{"compound": "KLuS2(0001)/RbLuS2(0001) heterointerface, fit 2", "method": "r²SCAN+rVV10 with HSE06 band edges", "valence band offset E_v(KLuS2) − E_v(RbLuS2) [eV]": -0.0444, "conduction band offset E_c(KLuS2) − E_c(RbLuS2) [eV]": 0.00485}